We ran DFT-r2SCAN on LaRh$_{2}$GaSb (P4/nmm, #129) and found that its E$_{form}$ is -0.92 eV atom⁻¹.

When Pm$_{6}$TcO$_{12}$ (R$\bar{3}$, #148) is calculated with DFT-r2SCAN, the E$_{form}$ is -3.26 eV atom⁻¹.

When TlMnMoF6 (P-31c) is calculated with r2SCAN+U, the E$_{form}$ is -2.65 eV atom⁻¹.

We ran DFT-r2SCAN on Na$_{3}$(NH)(NH$_{2}$) (Pm, #6) and found that its E$_{form}$ is -0.31 eV atom⁻¹.

We ran DFT-r2SCAN on NiGaGe (F$\bar{4}$3m, #216) and found that its E$_{form}$ is -0.27 eV atom⁻¹.

When LaRuSn2 (Cmcm) is calculated with DFT-r2SCAN, the E$_{form}$ is -0.54 eV atom⁻¹.

We ran r2SCAN+rVV10 on Cs$_{4}$AsF (C2/c, #15) and found that its E$_{form}$ is -1.21 eV atom⁻¹.

When Cs$_{5}$Cr$_{2}$S$_{6}$ (P1, #1) is calculated with r2SCAN+rVV10, the E$_{form}$ is -1.23 eV atom⁻¹.

We ran DFT-r2SCAN on TaCu$_{5}$Zn$_{4}$ (P4/mmm, #123) and found that its E$_{form}$ is -0.07 eV atom⁻¹.

When tetragonal TiRhSr3O7 (#107) is calculated with DFT-r2SCAN, the E$_{form}$ is -2.72 eV atom⁻¹.

We ran DFT-r2SCAN on RbNaCeF6 (P-31c) and found that its E$_{form}$ is -3.55 eV atom⁻¹.

We ran r2SCAN+rVV10 on C$_{7}$H$_{11}$N$_{3}$O$_{4}$ (P2$_{1}$, #4) and found that its E$_{form}$ is -0.26 eV atom⁻¹.